First-principles data

Sc2InAl (I4/mmm)
functional: r2SCAN
DOS at E_F: 0.53 per eV per atom

Ti₆IrSn (Amm2, #38)
functional: r2SCAN
DOS at E_F: 0.84 per eV per atom

ZrNiGe (Pnma, #62)
functional: r2SCAN
DOS at E_F: 0.17 per eV per atom

Zr₄Ge₂CN (P3̄m1, #164)
functional: r2SCAN
DOS at E_F: 0.39 per eV per atom

PaCoP (P3̄m1, #164)
functional: r2SCAN
DOS at E_F: 0.69 per eV per atom

Pt₃Sb₂S₂ (I2₁3, #199)
functional: r2SCAN
DOS at E_F: 0.20 per eV per atom

Ni₁₂Al₃Sn (P4/mmm, #123)
functional: r2SCAN
DOS at E_F: 0.56 per eV per atom

Mg4Pd5Ga (P4/mmm)
functional: r2SCAN
DOS at E_F: 0.37 per eV per atom

NbFe₄Al₃ (P4/mmm, #123)
functional: r2SCAN
DOS at E_F: 0.63 per eV per atom

Ce₂HfNbN₅ (Cmc2₁, #36)
functional: r2SCAN
DOS at E_F: 0.18 per eV per atom

ScPtCu₂ (Pmmn, #59)
functional: r2SCAN
DOS at E_F: 0.40 per eV per atom

CuInAl (P4/nmm, #129)
functional: r2SCAN
DOS at E_F: 0.28 per eV per atom

TiRhPdZn (F-43m)
functional: r2SCAN
DOS at E_F: 0.78 per eV per atom

Hf₃MoC₄ (R3̄m, #166)
functional: r2SCAN
DOS at E_F: 0.21 per eV per atom

CoNi2PdAl4 (R-3m)
functional: r2SCAN
DOS at E_F: 0.40 per eV per atom

CrPd₅Au₆ (Immm, #71)
functional: r2SCAN
DOS at E_F: 0.46 per eV per atom